* gas-phase dissociative electron attachment e⁻ + FeCpMe(CO) → FeCp(CO) + CH3⁻: r²SCAN-D4//ωB97X-D3(BJ) (remark: not checked against measurements) thermodynamic threshold (T = 0 K) 2.00 eV